Computed values

r2SCAN run on WNi3Pt4 (I4/mmm) finished: calculated density = 17.3 g cm⁻³
r2SCAN run on Mg3Au4Ge (R-3m) finished: σ_abs/V for a small spherical nanoparticle in water at λ = 400–700 nm = 8.9 μm²/μm³, σ_abs/V for a small spherical nanoparticle in water at λ = 700–1350 nm = 2.9 μm²/μm³
r2SCAN run on Rh2HfSn (I4/mmm) finished: unscreened intraband plasma energy = 2.90 eV, minimum unscreened plasma energy over polarizations = 2.04 eV, lowest plasmon frequency = 14.20 eV, solar absorptance of an opaque sample = 50 %, daylight transmission at 10 nm thickness = 18 %, width of the hyperbolic frequency range = 0.00 eV
r2SCAN run on Ir2Al8Ge (C2/m) finished: Drude plasma energy ħΩ_p = 4.15 eV, rms electron group velocity at EF = 6.72 ×10⁵ m/s, resistivity–mean free path product (ρλ) = 20.8 ×10⁻¹⁶ Ω m², lowest plasma frequency ωp = 3.76 eV, largest principal plasma frequency = 4.70 eV, ρ0λ along the best axis = 17.9 ×10⁻¹⁶ Ω m²